First-principles data

crystal; space group; case; theory; result
IrSbAs; P2_1/c; -; HSE06 + SOC; "Seebeck coefficient S (undoped, DOS scattering, 600 K) 188 μV K⁻¹; Seebeck coefficient S (undoped, DOS scattering, 900 K) 285 μV K⁻¹"
CdIn4P4S; R3m; calculated at 300 K; r2SCAN+rVV10; "κL along a in a single 100 nm grain 9.8 W/m-K; lattice thermal conductivity along the b axis within a single 100 nm grain 9.8 W/m-K; phonon thermal conductivity in the c direction inside one 100 nm grain 4.4 W/m-K"
Zn4Se3S; R3m; -; r2SCAN; "vibrational free energy F_vib at T = 50 K 31 meV atom⁻¹; vibrational free energy F_vib at T = 100 K 26 meV atom⁻¹; vibrational free energy F_vib at T = 200 K 7 meV atom⁻¹; vibrational free energy F_vib at T = 298 K -24 meV atom⁻¹; vibrational free energy F_vib at T = 600 K -161 meV atom⁻¹; vibrational free energy F_vib at T = 1000 K -401 meV atom⁻¹"
LaYTe3; Cmcm; calculated at 600 K; r2SCAN+rVV10; "third- to second-order force ratio F3/F2 in percent at classical thermal displacements 26; percent of heat-carrying phonon scattering due to four-phonon processes 23; coherence contribution to lattice thermal conductivity in percent 24"